Calculated properties

Br8 Cs3 Cu2 Mn1 [P-3m1]; r2SCAN+U+rVV10; magnetization M 0.29 μ_B/atom
Au8 Pd2 Pt1 [C2/m]; r2SCAN meta-GGA; hyperbolic spectral bandwidth Δ(ħω) 0.00 eV; interband ε2 averaged over 800–2500 nm 25